Simulation summary

With r2SCAN+SOC, we obtain for the Hg_Al defect (site 1 of 2) in InAl3P4 in P-4m2 (1 in 12) a ΔE_sub of 2.51 eV. With MS-PBEl, we obtain for In substituting for Ga in GaAl5 in P-3m1 (1 in 4) a ΔE_sub of 0.53 eV. Calculations on In substituting for Bi (next to 2 S and 4 Te) in Bi2Sb4STe8 in P1 (1 in 4) with HSE06+D3(BJ) (remark: doubtful: it includes the strain energy of another functional's geometry) yield a ΔE_sub of -0.26 eV. Calculations on the Na_Mo defect in AlB2-type MoB2 (1 in 18) with DFT-r2SCAN yield a ΔE_sub of 0.40 eV. Calculations on Lu substituting for Hf (site 2 of 3) in Hf3TiS8 in P2 (1 in 6) with DFT-PBEsol yield a ΔE_sub of 0.35 eV. Calculations on Si substituting for C in RbC2O2 in P-1 (1 in 12) with DFT-r2SCAN yield a ΔE_sub of 0.08 eV. With DFT-HSE06, we obtain for the Ge_Bi defect in Ni5GaBi in P4/mmm (1 in 4) a ΔE_sub of -0.44 eV. With PET-OMat-S (machine-learned potential), we obtain for Zn substituting for Mg (next to 4 Ag and 2 Mg) in Sr2Mg3Ag2 in C2/m (1 in 12) a ΔE_sub of 0.06 eV. Calculations on the Ag_Mg defect in spinel Mg2GeO4 (1 in 16) with r2SCAN+rVV10 yield a ΔE_sub of 7.21 eV. Calculations on the Mg_Pd defect in C11b Ti2Pd (1 in 9) with N12 (remark: doubtful: it includes the strain energy of another functional's geometry) yield a ΔE_sub of 1.85 eV. Calculations on Mo substituting for Fe in FeCo2Ga in Fm-3m (1 in 8) with r2SCAN+rVV10 yield a ΔE_sub of 0.80 eV. Calculations on Cu substituting for Pt in Zr4PtAg in P4/mmm (1 in 4) with vdW-DF3-opt1 (remark: doubtful: it includes the strain energy of another functional's geometry) yield a ΔE_sub of 1.76 eV. Calculations on a vanadium atom occupying a Mo lattice site in TiMoC in I41md (1 in 10) with DFT-r2SCAN yield a ΔE_sub of -0.50 eV. With DFT-r2SCAN, we obtain for the Ti_Nb defect in LiNbTe2 in P63/mmc (1 in 8) a ΔE_sub of -0.50 eV. With DFT-PBEsol, we obtain for the In_Ta defect in L12 TaRh3 (1 in 8) (remark: doubtful) a ΔE_sub of 1.72 eV. Calculations on Ga substituting for Cd (site 3 of 3) in MgCd3Zn4O8 in Pm (1 in 6) with DFT-r2SCAN yield a ΔE_sub of -1.67 eV. With r2SCAN+D3(BJ), we obtain for Ti substituting for Zr in Zr2Br5Cl in Amm2 (1 in 8) a ΔE_sub of 0.42 eV. Calculations on the Ga_Si defect in TiOsRuSi in F-43m (1 in 8) with DFT (LDA) (remark: doubtful: it includes the strain energy of another functional's geometry) yield a ΔE_sub of 0.96 eV. Calculations on Al substituting for V (9-fold site) in SrV3O7 in Pmmn (1 in 12) with DFT-PBEsol yield a ΔE_sub of -0.73 eV. With DFT (LDA), we obtain for the Al_Zn defect (site 2 of 4) in HgZn4Te5 in Cm (1 in 12) (remark: doubtful: it includes the strain energy of another functional's geometry) a ΔE_sub of 1.03 eV. Calculations on the Pb_Mg defect in post-perovskite MgGeO3 (1 in 6) with DFT-PBEsol yield a ΔE_sub of 5.24 eV. With DFT-r2SCAN, we obtain for the Bi_Ca defect in CaMgSc4O8 in R3m (1 in 4) a ΔE_sub of 7.59 eV. With MACE-MPA-0 (machine-learned potential), we obtain for Sr substituting for Ba in Ba2Pd3AuIn4 in C222 (1 in 6) a ΔE_sub of -0.01 eV. With BEEF-vdW, we obtain for Sn substituting for In (7-fold site) in Sr3Au2In7 in C2/m (1 in 21) (remark: doubtful: it includes the strain energy of another functional's geometry) a ΔE_sub of -0.03 eV.